{"compound": "LiTlBa2Mg4W2O8(PO4)4", "space_group": "C2/m", "method": "G0W0 from r²SCAN", "quasi-particle gap from single-shot GW [eV]": 5.30}
{"compound": "TlReO3", "space_group": "Cmcm", "method": "DFT-r2SCAN", "density [g/cm^3]": 9.34, "E_hull (compound itself excluded from the hull) [meV atom⁻¹]": 39, "E_coh [eV per atom]": 5.09, "Fermi-level density of states [per eV per atom]": 0.13}
{"compound": "Mg4N2S", "space_group": "Fd-3m", "method": "GW (G0W0 from r²SCAN)", "calculated band-gap energy [eV]": 3.98}
{"compound": "(N2O)(SO2F2)3", "space_group": "P1", "system": "(10-3) surface", "method": "r²SCAN+rVV10", "surface energy per unit area [J/m^2]": 0.12}
{"compound": "Hf3ZnO", "space_group": "Cmcm", "method": "DFT-r2SCAN", "cell volume per atom [Å³/atom]": 16.2}
{"compound": "Mg5Bi2Te2", "space_group": "P-4m2", "method": "r²SCAN+rVV10", "bulk elastic modulus [GPa]": 37}
{"compound": "NaCa3AlAs2Se2", "space_group": "C2/c", "method": "r²SCAN+rVV10", "formation energy per atom [eV per atom]": -1.54}
{"compound": "LiBiZnO2(SO4)", "space_group": "Pnma", "system": "(101) surface", "method": "DFT-PBEsol", "VBM depth below vacuum [eV]": 6.09}
{"compound": "Cu5Si", "space_group": "P-62m", "system": "(21-30) surface", "method": "DFT-r2SCAN", "surface energy per unit area [J/m^2]": 1.46}
{"compound": "PtTeO3", "space_group": "C2/m", "method": "HSE06+D3", "calculated band-gap energy [eV]": 2.27}
{"compound": "CsSc8Te10", "space_group": "Pmm2", "method": "DFT-r2SCAN", "cell volume per atom [Å³/atom]": 31.1}
{"compound": "NaCuZnSiS4", "space_group": "I-4", "system": "(312) surface", "method": "DFT-r2SCAN", "remark": "perhaps lowered by a distortion", "surface energy per unit area [J/m^2]": 0.50}
{"compound": "Ti2Ru4SnSi", "space_group": "P4/mmm", "method": "DFT-HSE06", "calculated band-gap energy [eV]": 0.72}
{"compound": "Co2Pt2N", "space_group": "I4/mmm", "method": "DFT-r2SCAN", "magnetic moment per atom [Bohr magnetons per atom]": 0.79}
{"compound": "ScCo2Si", "space_group": "Fm-3m", "system": "(210) surface", "method": "DFT-r2SCAN", "work function Φ [eV]": 3.72}
{"compound": "MgCoIr", "space_group": "Cmcm", "system": "V_{Mg}[0] center, under magnesium-rich conditions", "method": "DFT-PBEsol", "formation energy E_f [eV]": 3.09}
{"compound": "AgMoO3", "space_group": "F-43m", "method": "DFT-r2SCAN", "cell volume per atom [Å³/atom]": 13.9}
{"compound": "TlTaO3", "space_group": "Pm-3m", "method": "DFT-PBEsol", "calculated minimum direct energy gap [eV]": 0.61}
{"compound": "ordered NaAgGa0.25Al1.75O4", "space_group": "P3m1", "method": "DFT-HSE06", "formation energy per atom [eV per atom]": -2.23}
{"compound": "C15 YCo2", "system": "spin-paired calculation", "method": "DFT-r2SCAN", "density [g/cm^3]": 7.84, "E_coh [eV per atom]": 4.44, "Fermi-level density of states [per eV per atom]": 0.962}
{"compound": "Tm3Rh2Ge2", "space_group": "Pbcm", "system": "(100) surface", "method": "RPBE", "C adsorption energy (RPBE) [eV]": 1.46}
{"compound": "Lu3Cu3AlSi2", "space_group": "Cmc21", "method": "DFT-r2SCAN", "bulk elastic modulus [GPa]": 101}
{"compound": "gamma-MnS", "space_group": "P63mc", "method": "DFT-r2SCAN", "formation energy per atom [eV per atom]": -1.12, "experimental value": "MnS (cubic): formation enthalpy -214.2 kJ/mol (298 K)"}
{"compound": "Co18Au20Ge3", "space_group": "P3", "method": "DFT-r2SCAN", "remark": "the magnetic order is undecided", "magnetic moment per atom [Bohr magnetons per atom]": 0.77}